Within BLYP, Sr2PtCo3 (R-3m) (remark: doubtful: it includes the strain energy of another functional's geometry) is found to have a formation enthalpy of -0.1 eV per atom.